DFT results

Q: What does PET-OMat-S (machine-learned potential) give for Hf substituting for V in V2AlC MAX phase (P63/mmc) (1 in 16)?
A: The substitution energy is 0.22 eV.

Task: estimate the HSE06 result for a (100)-oriented Ba8Au2P surface (C2/m) (film 6.6 angstroms in thickness).
Answer: density of states within about 0.2 eV of the Fermi level 1.121 states/eV per atom

Task: estimate the r²SCAN+rVV10 result for a two-dimensional structure of SnGeTe3 (P-31m) (2-layer slab).
Answer: cleavage energy 0.34 J/m2

Q: What does PBEsol give for Sc4O (Cmce)?
A: The elastic Debye temperature is 413.8 K.

Task: estimate the HSE06+D3(BJ) result for substitutional Pb on the Bi site (site 2 of 2) in Ag2Bi2O2SSe (P4mm) (1-in-8 replacement).
Answer: substitution energy 0.76 eV

Task: estimate the r2SCAN result for a (11-20)-oriented Co3Pt3Ni surface (R3m) (film 6.6 angstroms in thickness).
Answer: density of states within about 0.2 eV of the Fermi level 0.835 states/eV per atom, spin polarisation near the Fermi level -58.46 % and largest spin moment on one atom 2.248 μB

Task: estimate the WC result for a (100)-oriented Y2Sc2AlN5 surface (C2/m) (film 14.1 angstroms in thickness) (remark: doubtful: it includes the strain energy of another functional's geometry).
Answer: surface energy 3.07 J/m2

Q: What does r2SCAN give for neutral interstitial H in InAl3PAs3 (P3m1) (48-atom host supercell)?
A: The net spin moment of the cell is 1 μB and the largest spin moment on one atom is 0.077 μB.

Task: estimate the PBEsol result for a (11-20)-oriented Co5Pd3 surface (P3m1) (film 6.5 angstroms in thickness).
Answer: calculated band gap 0.00 eV

Task: estimate the PBEsol result for Na6MgSn2 (C2/m).
Answer: elastic Debye temperature 201.4 K

Task: estimate the HSEsol result for a (111)-oriented Ra2Sn surface (Fm-3m) (film 9.8 angstroms in thickness).
Answer: calculated smallest direct gap 0.783 eV

Task: estimate the PBEsol result for a neutral Co vacancy (next to 3 Ag, 6 Co and 3 Cu) in Co2Ag2Cu (R3m) (35-atom host supercell).
Answer: density of states within about 0.4 eV of the Fermi level 0.914 states/eV per atom, spin polarisation near the Fermi level -66.32 %, net spin moment of the cell 21.78 μB and largest spin moment on one atom 1.784 μB

Q: What does WC give for CdAl4SbAsP2Se (Pm) (remark: doubtful: it includes the strain energy of another functional's geometry)?
A: The energy of formation is -0.44 eV/atom.

Q: What does HSE06 give for O substituting for S (site 3 of 3) in CaPS3 (P21/c) (1 in 24)?
A: The lattice constant a is 6.569 Å, the lattice constant b is 7.298 Å, the lattice constant c is 11.17 Å, the mean distance from the doped site to its nearest neighbour is 1.522 Å and the change in volume per atom is -0.904 %.

Q: What does rSCAN give for CaFe3O4 (Pm-3m)?
A: The net moment is 1.50 μB/atom.

Task: estimate the PBEsol result for Li2UTe3 (C2/m).
Answer: net moment 0.33 μB/atom